First-principles data

With DFT (r2SCAN), we obtain for Y2Pd(100) in Pnma (outermost layer Y, subsurface Y) a workfunction of 2.7 eV. With DFT (r2SCAN), we obtain for the (20-1) surface of Au4In in C2/m (ending in In over Au) a workfunction of 4.4 eV. Calculations on L12 Cu3Ag(100) (outermost layer CuAg, subsurface 2 Cu) with DFT (r2SCAN) yield a workfunction of 4.4 eV. With DFT (r2SCAN), we obtain for cubic Laves phase SrPt2(100) (outermost layer Sr, subsurface 2 Pt) a workfunction of 2.4 eV. With DFT (r2SCAN), we obtain for the (100) surface of Ni4GeSi3 in Pm (ending in Ge over Ni) a workfunction of 4.8 eV. Calculations on Sc5Ga3(13-2) in C2/m (outermost layer Sc, subsurface ScGa) with DFT (r2SCAN) yield a workfunction of 3.5 eV. With DFT (r2SCAN), we obtain for MgCr3(SO4)6(01-12) in R3 (outermost layer O (out of 3 O), subsurface O and O) a workfunction of 8.0 eV. With DFT (r2SCAN), we obtain for the (101) surface of CaPd2F11 in I4/mcm (ending in F over F and F) (remark: The work function lies outside the usual range, so it may be wrong) a workfunction of 9.2 eV.